Simulation summary

At the r2SCAN level, Fr2K6Te3Se [Fmm2] (on the lattice of Fr2Rb6Te3Se) shows an average nearest-neighbour interatomic distance of 3.509 Å and a mean bond length between the K site and its 10 nearest neighbours of 4.066 Å.
According to PET-OMat-S+D3(BJ) (machine-learned potential), gallium aluminum nitride (GaAl2N3) [No. 119] (-1.5% [001] uniaxial strain) has a mean atomic volume of 11 Å³ per atom.
At the r2SCAN level, BaCo2N2Pd2Sr3 [No. 69] ((010) in-plane biaxial strain of +1%) shows a calculated bandgap of 0.0 eV.
At the MACE-MPA-0 (machine-learned potential) level, La3YO8 [Cm] shows an arithmetic mean of the Voigt and Reuss shear moduli of 48.58 GPa, an aggregate Young's modulus Y (VRH) of 129.8 GPa, a Voigt-Reuss-Hill Poisson ratio ν_VRH of 0.336, an isotropic aggregate VP of 5.804 km/s, a S-wave velocity of the polycrystalline material of 2.884 km/s and a Debye temperature derived from elastic moduli of 390.6 K.
At the OFR2 level, InSb2 [P-3m1] shows a mean atomic volume of 28 Å³ per atom.
According to PBEsol, CaCdOS [P63mc] has a Debye temperature derived from elastic moduli of 324.3 K.
According to PET-MAD-S 1.6 (machine-learned potential), HfZr3O8 [C222] has a lowest Γ-point phonon frequency excluding acoustic modes (imaginary reported as negative) of 110.1 cm^-1.
According to r2SCAN, BaCaO6SrTe [No. 8] has a static relative permittivity of 19.
According to PBEsol, CdCu2In2S2Se3 [No. 8] has an arithmetic mean of the Voigt and Reuss shear moduli of 21.96 GPa, an aggregate Young's modulus Y (VRH) of 59.16 GPa, a Voigt-Reuss-Hill Poisson ratio ν_VRH of 0.347, an isotropic aggregate VP of 4.143 km/s, a S-wave velocity of the polycrystalline material of 2.004 km/s and a Debye temperature derived from elastic moduli of 234.5 K.
At the optB88-vdW level, rubidium cadmium chloride (Rb3Cd2Cl7) [No. 139] shows a ΔHf of -1.8 eV atom⁻¹.
At the OFR2 level, C4Nb2SiTi [No. 156] shows a ΔHf of -0.1 eV atom⁻¹.
According to DD-r²SCANH, ISi2 [No. 166] has a calculated lowest direct band-gap energy E_dir of 1.725 eV.
At the HSE06+D3(BJ) level, ordered Sr0.5Ca1.5P [No. 166] shows a mean atomic volume of 34 Å³ per atom.
According to r2SCAN, ζ′-Au5Sn has a D(E) averaged from about 0.4 eV below to about 0.4 eV above EF of 0.270 states/eV per atom.
According to HSE06, yttrium scandium gallium nitride (YSc3Ga2N6) [No. 10] (in the YSc3In2N6 lattice) has a calculated bandgap of 1.5 eV.
According to PBEsol, sodium thallium telluride (NaTlTe2) [No. 115] (remark: doubtful: the gap is so narrow that the bands may be crossed or inverted) has a calculated lowest direct band-gap energy E_dir of 0.028 eV.
According to SevenNet-l3i5 (machine-learned potential), Cd4S2SeTe [No. 121] has a ΔHf of -0.6 eV atom⁻¹.
At the r2SCAN level, Ti2SiGeO8 [I-4m2] shows a ΔHf of -2.7 eV atom⁻¹.
According to PBEsol+DMFT, tantalum molybdenum nitride (Ta3MoN2) [No. 156] has a max. long-lived d moment (PM state) of 0.138 μB, a highest instantaneous on-site magnetic moment of the d electrons of 1.770 μB and a mass enhancement factor of 1.058.
At the LDA level, CNb2P2 [No. 12] shows a mean atomic volume of 13 Å³ per atom.
According to SevenNet-l3i5 (machine-learned potential), Pb3SeTe2 [No. 71] ((001) in-plane biaxial strain of +1%) has an energy relative to the unstrained structure of 1.488 meV atom⁻¹ and an average of the two in-plane principal stresses (tension taken as positive) of 0.702 GPa.
At the HSE06 level, In4S2SeTe3 [No. 1] ((010) in-plane biaxial strain of +1%) shows a length of lattice vector a of 7.336 Å, a b lattice parameter of 7.362 Å, a c-axis length of 7.547 Å, a calculated density of 4.863 g cm⁻³, an average nearest-neighbour interatomic distance of 2.556 Å and a shortest Te–X distance (X in the first shell) of 2.808 Å.
At the r²SCAN-L level, palladium silver gallium phosphide (Pd4AgGaP) [No. 123] shows a mean atomic volume of 16 Å³ per atom.
According to MACE-MPA-0 (machine-learned potential), the Ta-Au compound TaAu [No. 129] (remark: without LO-TO splitting) has a highest Γ-point phonon frequency of 124 cm^-1.
According to HSE12s, copper tin telluride (Cu2SnTe3) [No. 44] has a mean atomic volume of 29 Å³ per atom.
At the N12 level, cesium potassium fluoride (CsK2F3) [No. 164] shows a lowest Γ-point phonon frequency excluding acoustic modes (imaginary reported as negative) of 60.89 cm^-1.
According to r2SCAN, wurtzite Si0.5Ge0.5 has a length of lattice vector a of 3.903 Å, a c-axis length of 6.452 Å, a calculated density of 3.929 g cm⁻³, an average nearest-neighbour interatomic distance of 2.396 Å, a shortest Ge–X distance (X in the first shell) of 2.396 Å and a distance from Ge to its farthest first-shell neighbor of 2.413 Å.
According to PBEsol, AsAuO2 [No. 11] has a S-wave velocity of the polycrystalline material of 1.399 km/s and a Debye temperature derived from elastic moduli of 191.2 K.
According to HSE06, sodium molybdenum bromide (Na2MoBr6) [No. 148] has a net spin moment of 0.2 μB/atom.
According to PBEsol, C2InPTi4 [No. 187] has a room-temperature resistivity of 20 μΩ cm.
At the HSE06 level, S2SeTeZn4 [No. 82] ((100) in-plane biaxial strain of -1%) shows a calculated lowest direct band-gap energy E_dir of 2.564 eV.
According to PBEsol, Ti4AuSiN2 [P-6m2] has a room-temperature resistivity of 31 μΩ cm.